Computed values

gaseous ZrCl4(thf)⁺, doublet, cation of: tetrachloro(tetrahydrofuran)zirconium; ωB97X-D3(BJ); widest Cl–Zr–O angle: 148 degrees